First-principles data

bixbyite In<sub>2</sub>O<sub>3</sub>, Ti<sub>In</sub>-V<sub>O</sub> complex by PBE0 => transition level (3+/+) above E<sub>v</sub> 2.89 eV
triclinic EuMo<sub>6</sub>S<sub>8</sub>(1-10) surface, a half layer of S termination above S by DFT (r2SCAN) => specific surface energy 0.56 J/m2
Mg4Te3Se in P-4m2, (001) surface, ending in half a plane of Mg over Te, Mg and Se, from the bulk band edges by r2SCAN+rVV10 => CBM depth below vacuum 4.34 eV
33R-SiC(01-12) surface, Si termination above C (out of SiC) and Si, from the bulk band edges by DFT (r2SCAN) => CBM depth below vacuum 3.47 eV; vs experiment: SiC (6H, P63mc): electron affinity = 3.8 eV
SiGe, Ag migration by the interstitial mechanism, ordered zinc-blende, charge +1 by CCSD(T) embedded in RPA+ (remark: The region's orbitals weren't clearly set apart from the rest in both structures, so the two regions may not be alike; The program warned of embedding_orbital_count_uncertain) => energy barrier for migration in three dimensions 0.35 eV
titanium phosphide TiP in P6<sub>3</sub>/mmc, neutral V<sub>P</sub>, P-rich chemical potential, lattice site 2c, frac. coords. [1/3, 2/3, 0.25] by DFT (r2SCAN) => E<sub>f</sub> 3.59 eV
zincblende CdTe, interstitial chlorine (Cl<sub>i</sub>) diffusion, -1 charge state by RPA+ on HSE06's orbitals (remark: this method missed its lab check) => energy barrier for migration in three dimensions 0.84 eV
strontium palladium iridium oxide Sr<sub>2</sub>PdIrO<sub>6</sub> in C2/m, (100) face, Sr termination above O by DFT (r2SCAN) (remark: The ionisation energy lies outside the usual range, so it may be wrong) => azimuthally averaged tensile surface stress -1.0 N/m
ordered BeGe<sub>0.5</sub>Si<sub>0.5</sub>P<sub>2</sub> in I-4, neutral V<sub>P</sub>, P-rich by DFT (r2SCAN) => unrelaxed defect formation energy 3.70 eV, variation of the total magnetic moment 1 μB
InAlSb2 in P-4m2, C on Sb's site, in the growth that favours it most by r2SCAN+rVV10 with HSE06 band edges => defect formation energy at the valence band maximum (q = 0) 2.75 eV, defect formation energy at the valence band maximum (q = -1) 2.78 eV
Ca7 Ge3 H3 Li1 in Pnma, Pm<sub>Ca</sub>, Wyckoff position 8d at (0.18, 0.12, 0.55), chemical potential limit that minimizes the defect formation energy by r2SCAN with HSE06 band edges => E<sub>form</sub> (E<sub>F</sub> at midgap) 0.16 eV
Co2As in Amm2, (131) surface, ending in 2 As over Co and, on the other side, ending in CoAs over 3 Co by DFT (r2SCAN) => mean specific surface energy 1.20 J/m2, average isotropic surface stress (positive = tensile) 1.8 N/m
delta-SrSiO<sub>3</sub>, Al<sub>Si</sub>, most favourable growth environment for this defect, position 2i, (x, y, z) = (0.04, 0.02, 0.7) by r2SCAN with HSE06 band edges => defect formation energy at the valence band maximum (q = +1) 1.99 eV, defect formation energy at the valence band maximum (q = 0) 2.19 eV, defect formation energy at the valence band maximum (q = -1) 3.48 eV
gadolinium aluminum oxide GdAlO<sub>3</sub> in Imma, (121) face, 2 O termination above O by DFT (r2SCAN) => energy of filled surface states above the top of the valence band 0.37 eV, azimuthally averaged tensile surface stress 2.3 N/m
strontium gallium aluminum telluride SrGaAlTe<sub>4</sub> in P4/nbm, (110) face, a half layer of Sr termination above Te by r2SCAN+rVV10 => out-of-plane displacement of outer strontium atoms (positive away from the slab centre) -0.68 Å
α-quartz SiO2 in P3221, B on Si's site next to Zr on Si's site by PBE0 => acceptor level (0/−) above E<sub>v</sub> 2.46 eV